Calculated properties

When Zn-site Li in ZnCdSe₂ (R3m, No. 160) (in the growth that favours it most) is calculated with r2SCAN+rVV10 with HSE06 band edges, the formation energy with the Fermi level at midgap is 0.04 eV.
When C on O's site in delafossite CuScO2 (R-3m) (in the growth that favours it most) is calculated with r2SCAN with HSE06 band edges, the formation energy with the Fermi level at midgap is 7.40 eV.
We ran r2SCAN with HSE06 band edges on Ca-site Tb in KCa₄B₃O₉ (Ama2, No. 40) (site 4a at 0 0 0.47) and found that its non-4f unpaired-electron count for net charge +1 is 0.00, its non-4f unpaired-electron count for net charge 0 is 1 and its non-4f unpaired-electron count for net charge -1 is 0.00.
We ran r2SCAN with HSE06 band edges on interstitial Mg in Mg₂Ge₃O₈ (C2/m, No. 12) (in the growth that favours it most) (remark: further charges may be stable) and found that its defect formation energy at the valence band maximum (q = +2) is -3.77 eV.
We ran DFT-r2SCAN on Zr2Si (I4/mcm) and found that its shortest Si–Si distance is 2.65 angstrom and its distance between the nearest zirconium and silicon atoms is 2.83 angstrom.
We ran r2SCAN+rVV10 with HSE06 band edges on Se-site Br in orthorhombic Sb₂Se₃ (Pnma, No. 62) (site 4c at 0.24 0.25 0.23, in the growth that favours it most) (remark: The perfect crystal gains by a distortion that a defect or a carrier set off in another calculation, so it is probably unstable at 0 K, and these numbers are for the undistorted form) and found that its formation energy with the Fermi level at midgap is 0.71 eV.
When the (010) surface of BaCaGeS4 (P21/m) (ending in half a plane of S over BaCaGeS2 and 2 S, from the bulk band edges) is calculated with r2SCAN+rVV10, the VBM depth below vacuum is 6.10 eV.
We ran r2SCAN+rVV10 on the (101) surface of In2BiSb (I-42d) (ending in half a plane of Bi over In) and found that its surface energy averaged over both terminations is 0.58 J m-2 and its mean direction-averaged surface stress (tensile positive) is 0.9 N/m.
When a neutral Se vacancy in CuGa2O(SeO3)3 (Pmna) (site 4h at 0 0.05 0.62, Se-rich) is calculated with DFT-r2SCAN, the E_form is 4.33 eV.
When the complex formed by Hf-site W and interstitial O in baddeleyite-type HfO₂ is calculated with PBE0 (remark: W_Hf–O_i(-2) is lower with its parts further apart; the host may rearrange around W_Hf–O_i(-3)), the (-2/-3) triple acceptor level above the valence band is 5.08 eV.
We ran PBE0 on In on Zn's site next to a vacancy of Zn in wurtzite ZnO (P63mc) and found that its binding energy of the complex for (In_Zn–V_Zn)⁺¹ formed from In_Zn⁺¹ + V_Zn⁰ (energy released on pairing) is 0.48 eV, its binding energy of the complex for (In_Zn–V_Zn)⁰ formed from In_Zn⁺¹ + V_Zn⁻¹ (energy released on pairing) is 0.80 eV and its binding energy of the complex for (In_Zn–V_Zn)⁻¹ formed from In_Zn⁺¹ + V_Zn⁻² (energy released on pairing) is 1.09 eV.
When antisite Mg on the W sublattice in double perovskite WMgCa₂O₆ is calculated with r2SCAN with HSE06 band edges (remark: further charges may be stable), the emission FWHM at 300 K for electron capture in charge state -1 is 0.52 eV.